DFT results

formula, symmetry, system, method, remark, a_iso(⁹¹Zr) [MHz]
monoclinic ZrO2, P21/c, "N on O's site next to Y on Zr's site, charge +1, spin 1/2, on the O site with 3 Zr at a mean 2.09 Å, about C1 symmetry, nucleus: Zr with 7 O at 2.04 to 2.30 Å, 3.14 Å from the atom with the most spin", PBEsol on HSE06 geometries, the isotropic part is numerically unsure by about 3 MHz; the isotropic part lacks core polarization, -18.4